Within r2SCAN, monoclinic Ca₂FN₂ in No. 15 (at 300 K) (remark: metallic, and in good metals electrons carry most of the heat; the lattice part leaves out scattering by electrons, so may be too high) is found to have a lattice thermal conductivity along the a axis of 6.3 W m-1 K-1, a lattice thermal conductivity along [010] of 7.4 W m-1 K-1 and a c-axis lattice thermal conductivity of 9.6 W m-1 K-1.